DFT results

At the r2SCAN meta-GGA level, Cu4As [I4/m] (remark: doubtful: it includes the strain energy of another functional's geometry) shows a formation enthalpy of 0.05 eV atom⁻¹.

At the DFT (PBEsol) level, Al5PSb4 [Imm2] shows a volumetric mass density of 3.973 g/cm³, a mean NN distance of 2.552 Å, an a of 4.262 Å, a lattice constant b of 21.33 Å, a unit-cell edge length c of 6.003 Å and a mean Sb–neighbor distance (4 nearest neighbors) of 2.658 Å.